Q: What does MACE-MPA-0 (machine-learned potential) give for LiAlSn2As4 (I-4) (at 3 GPa)?
A: The atomic volume is 25 Å3/atom.

Task: estimate the HSE06@PBE result for Mg2PBr (P3m1) (-3.6% biaxial strain in the (0001) plane, other dimensions held).
Answer: calculated lowest direct bandgap 2.482 eV

Q: What does GFN1-xTB (tight binding) give for CaF2-type CoSi2 (+1% [111] uniaxial strain)?
A: The lowest optical-branch frequency at the BZ center (negative for an imaginary mode) is 302.1 cm⁻¹.

Task: estimate the SevenNet-0 (machine-learned potential) result for rock-salt NNb (remark: without LO-TO splitting).
Answer: highest Γ-point phonon frequency 412 cm⁻¹

Task: estimate the BLYP result for FeO (Fm-3m) (started as R-3m) (remark: doubtful: it includes the strain energy of another functional's geometry).
Answer: energy relative to the rock-salt phase 0.02 meV/atom

Q: What does optB88-vdW give for S2Se2TiW (P3m1)?
A: The average DOS within approximately ±0.4 eV of the Fermi level is 0.283 states/eV per atom.

Q: What does GGA-PBE give for Ag3Cu3Sn2 (Pm)?
A: The distance from copper to the closest atom in its first coordination shell is 2.618 angstrom and the d_max from Cu to its first coordination shell is 3.290 angstrom.

Task: estimate the PW91 result for a sheet of ClIn2N.
Answer: hole effective mass (harmonic mean over directions) 0.197 mₑ

Task: estimate the rev-vdW-DF2 result for CoCu5Ni4 (P-6m2) ((0001) plane strained biaxially by -2.25%, remaining dimensions unchanged) (remark: doubtful).
Answer: calculated E_g 0.0 eV

Task: estimate the PET-OMat-S (machine-learned potential) result for PdReS4 (Imma).
Answer: atomic volume 20 Å3/atom

Task: estimate the GGA-PBEsol result for a sheet of I2LaTe2 (same cell size and shape as HfTe2I2).
Answer: E_vac − E_CBM 4.9 eV

Q: What does vdW-DF give for CuNiSn2 (P-3m1) (same cell size and shape as AgNiSn2)?
A: The average DOS within approximately ±0.2 eV of the Fermi level is 0.510 states/eV per atom and the average electron speed at the Fermi level is 7.124 10⁵ m/s.

Q: What does HSE03 give for CrMo3O12 (Pm) (same cell size and shape as WMo3O12) (remark: doubtful)?
A: The calculated lowest direct bandgap is 2.211 eV.

Task: estimate the PET-OMAD-S (machine-learned potential) result for AgSe (Cccm).
Answer: atomic volume 24 Å3/atom

Q: What does RPBE give for CHf2Mo2N (Cmmm) ((010) plane strained biaxially by +3%)?
A: The average DOS within approximately ±0.2 eV of the Fermi level is 0.663 states/eV per atom.

Q: What does GGA-PBE give for orthorhombic Na2CrO4 (Cmcm) (remark: doubtful)?
A: The calculated E_g is 2.8 eV.

Task: estimate the WC result for Co3CuNi4 (P2/m).
Answer: magnetic moment per atom 0.9 μ_B/atom

Q: What does r²SCAN give for Se5Sn4Zn (I4/mmm) (at a pressure of 2 GPa)?
A: The average DOS within approximately ±0.2 eV of the Fermi level is 0.077 states/eV per atom.

Task: estimate the revPBE result for Cu3IrZr4 (P4/mmm).
Answer: atomic volume 18 Å3/atom

In experiments on Si (Fd-3m), the shear modulus is 66.6 GPa (isotropic aggregate from single-crystal elastic data), the Young's modulus is 165 GPa, the Poisson's ratio is 0.22 (polycrystal, polysilicon) and the microindentation hardness is 1150 kgf/mm², or 11.28 GPa.
Q: What does SCC-DFTB (tight binding) give for diamond cubic Si (Fd-3m)?
A: The Hill-averaged shear modulus G_H is 61.96 GPa, the E_VRH is 153.4 GPa, the ΔE relative to the 2H diamond structure is -9.98 meV/atom, the Hill-averaged Poisson ratio is 0.238 and the empirically estimated Vickers hardness is 9.355 GPa.

Task: estimate the GGA-PBE result for O9Pb3Ti2Zr (Cmm2) (at a pressure of 5 GPa).
Answer: atomic volume 13 Å3/atom

Q: What does r²SCAN+rVV10 give for SnGeO2S2 (Cmmm) (at 16 GPa)?
A: The calculated E_g is 0.0 eV.

In the lab, Si0.5Ge0.5 (alloy, amorphous) shows an optical gap of 1.43 eV (film, hydrogenated a-Si,Ge:H, about 50 at.% Ge, magnetron sputtered, Tauc plot).
Task: estimate the GFN1-xTB (tight binding) result for ordered Si0.5Ge0.5 (Pmma) (shear strain of +5.4% between the [010] and [100] directions).
Answer: calculated E_g 0.0 eV

Task: estimate the GGA-PBE result for Fe11LuTi (Imm2).
Answer: unit-cell edge length a 4.713 angstrom, cell length b 8.341 angstrom and lattice constant c 8.468 angstrom

Task: estimate the r²SCAN+rVV10 result for N4NbTa2Ti (P2/m).
Answer: atomic volume 10 Å3/atom

Q: What does HSE06@PBE give for a sheet of BiSbTe3 (in-plane ε_xx = ε_yy = +6%)?
A: The calculated E_g is 0.7 eV.

Q: What does GGA-PBEsol give for AsGa3In4Sb6 (R3m)?
A: The atomic volume is 31 Å3/atom.

Q: What does DFT-LDA give for F3FeLi (Cmc21) ((001) plane strained biaxially by -1.2%)?
A: The unit-cell edge length a is 2.685 angstrom, the cell length b is 14.64 angstrom, the lattice constant c is 4.895 angstrom, the D_calc is 4.136 g/cm3, the mean distance to the closest neighbouring atom is 1.910 angstrom and the distance from fluorine to the closest atom in its first coordination shell is 1.858 angstrom.

Task: estimate the GGA-PBE result for Al3N4Y (Pm).
Answer: atomic volume 12 Å3/atom

Q: What does r²SCAN give for Cd6S3Se2Te (Cm) ((001) plane strained biaxially by -0.5%)?
A: The d_max from S to its first coordination shell is 2.585 angstrom and the strain perpendicular to the (001) plane is 0.611 %.

Task: estimate the GGA-PBE result for ordered YTa0.5Nb0.5O4 (P2) (+3% [010] uniaxial strain).
Answer: m_e* 3.28 mₑ

Q: What does SevenNet-l3i5 (machine-learned potential) give for KBBF (BBe2F2KO3) (R32)?
A: The formation energy is -2.9 eV per atom.